Simulation summary

Formula  Functional  Remark  Energy to add 2 monolayers together from the unstrained bulk metal, per cell with one atom in each [eV]
pseudomorphic Co on Al(110)  PBEsol  the same calculation in r2SCAN+rVV10 missed its lab check on wetting  1.08